| Compound | Symmetry | System | Method | Result |
|---|---|---|---|---|
| AgPtMg2 | P4/mmm | - | r²SCAN | in-plane ρλ product 9.620 10⁻¹⁶ Ω m²; (ρλ)_c 9.747 10⁻¹⁶ Ω m² |
| InSr3 | P4/mmm | - | vdW-DF2 | in-plane ρλ product 21.57 10⁻¹⁶ Ω m²; (ρλ)_c 26.26 10⁻¹⁶ Ω m² |
| InGaAsSb | P4mm | +1.5% biaxial strain in the (001) plane, other dimensions held | r²SCAN | in-plane ρλ product 12.40 10⁻¹⁶ Ω m²; (ρλ)_c 67.83 10⁻¹⁶ Ω m²; elastic strain energy 4.060 meV/atom; mean in-plane stress σ∥ (positive = tensile) 1.654 GPa |
| ZnAg2La | R-3m | - | r²SCAN | in-plane ρλ product 9.380 10⁻¹⁶ Ω m²; (ρλ)_c 22.21 10⁻¹⁶ Ω m² |